{"compound": "monoclinic ordered Sc0.8Ga0.2N", "space_group": "C2/m, No. 12", "method": "HSE06 hybrid DFT", "calculated energy band gap [eV]": 1.46}
{"compound": "tetragonal Ba2ZnTe2F2", "space_group": "P-4m2, No. 115", "method": "r2SCAN meta-GGA", "min. optical phonon freq. at Γ (imag. as negative) [1/cm]": 62.93, "average ε∞": 5.199, "n_avg (long-wavelength limit, mean over directions)": 2.280}
{"compound": "Y2RhCdAl4", "space_group": "Amm2", "method": "r2SCAN meta-GGA", "volumetric mass density [g/cm3]": 5.321, "average nearest-neighbor distance ⟨dNN⟩ [Å]": 2.682, "a [Å]": 6.902, "unit cell dimension b [Å]": 4.386, "c [Å]": 10.33, "average distance from the Cd site to its 9 nearest neighbors [Å]": 2.838}
{"compound": "rhombohedral Ti3Mo3PtAl", "space_group": "R3, No. 146", "method": "EAM (force field)", "bulk modulus B0 [GPa]": 163}
{"compound": "Se2Cl", "space_group": "C2/m", "method": "HSE06+D3(BJ)", "calculated smallest direct gap [eV]": 1.920}
{"compound": "tetragonal MgIn2GeN4", "space_group": "I-42m, No. 121", "method": "r2SCAN meta-GGA", "remark": "without LO-TO splitting", "maximum zone-center phonon frequency (no LO-TO splitting) [1/cm]": 694}
{"compound": "orthorhombic HCdOF", "space_group": "Pnma, No. 62", "method": "SevenNet-l3i5 (machine-learned potential)", "formation energy per atom [eV atom⁻¹]": -1.51}
{"compound": "tetragonal AuIn3As2Te2", "space_group": "P-4m2, No. 115", "system": "external pressure of 8 GPa", "method": "PET-OMat-S (machine-learned potential)", "remark": "without LO-TO splitting", "maximum zone-center phonon frequency (no LO-TO splitting) [1/cm]": 242}
{"compound": "trigonal Cd5ZnSe2Te4", "space_group": "P3m1, No. 156", "method": "r2SCAN meta-GGA", "remark": "without LO-TO splitting", "maximum zone-center phonon frequency (no LO-TO splitting) [1/cm]": 193}
{"compound": "tetragonal Y2BiO2", "space_group": "I4/mmm, No. 139", "system": "(100) plane strained biaxially by +2.4%, remaining dimensions unchanged", "method": "DFT (PBEsol)", "remark": "without LO-TO splitting", "maximum zone-center phonon frequency (no LO-TO splitting) [1/cm]": 517}
{"compound": "tetragonal ordered K2.5Rb0.5TeF", "space_group": "I4/mmm, No. 139", "method": "r2SCAN meta-GGA", "formation energy per atom [eV atom⁻¹]": -1.94}
{"compound": "orthorhombic V3MoW", "space_group": "Cmcm, No. 63", "method": "r2SCAN meta-GGA", "formation energy per atom [eV atom⁻¹]": -0.09}
{"compound": "LaYCu2Ga2", "space_group": "P-3m1", "method": "HSE06 hybrid DFT", "calculated energy band gap [eV]": 0.00}
{"compound": "tetragonal LaHf2Al4", "space_group": "I4/mmm, No. 139", "method": "r2SCAN meta-GGA", "calculated energy band gap [eV]": 0.00}
{"compound": "tetragonal Ag2LiAsTe4", "space_group": "I-4, No. 82", "method": "r2SCAN meta-GGA", "volume per atom [Å^3/atom]": 31.0}
{"compound": "Au2CdSnSeSTe2", "space_group": "Cm", "method": "HSE06 hybrid DFT", "remark": "doubtful: it includes the strain energy of another functional's geometry", "formation energy per atom [eV atom⁻¹]": -0.24}
{"compound": "MoW3Te8", "space_group": "P-6m2", "method": "r2SCAN+rVV10", "volume per atom [Å^3/atom]": 28.3}
{"compound": "trigonal TiMoSi2C4", "space_group": "P3m1, No. 156", "system": "external pressure of 16 GPa", "method": "HSE06 hybrid DFT", "min. optical phonon freq. at Γ (imag. as negative) [1/cm]": 103.5}
{"compound": "Pb6Se3TeS2", "space_group": "C2/m", "method": "PET-OMAD-S (machine-learned potential)", "remark": "without LO-TO splitting", "maximum zone-center phonon frequency (no LO-TO splitting) [1/cm]": 182}
{"compound": "Sn3NbS2Se3", "space_group": "P3m1", "method": "optB88-vdW", "volume per atom [Å^3/atom]": 24.9}
{"compound": "AgGaSe2O8", "space_group": "C2/m", "system": "-3% biaxial strain in the (001) plane, other dimensions held", "method": "r2SCAN+D3(BJ)-ATM", "min. optical phonon freq. at Γ (imag. as negative) [1/cm]": 54.96, "average ε∞": 3.397, "n_avg (long-wavelength limit, mean over directions)": 1.843}
{"compound": "tetragonal Ti4CuZn", "space_group": "P4/mmm, No. 123", "method": "HSE06 hybrid DFT", "formation energy per atom [eV atom⁻¹]": -0.14}
{"compound": "half-Heusler TaIrGe", "method": "DFT (PBEsol)", "static relative permittivity": 25.8}
{"compound": "Mg4BeSe2Te3", "space_group": "Imm2", "method": "r2SCAN meta-GGA", "remark": "doubtful", "mh* (harmonic average over directions) [m₀]": 0.566}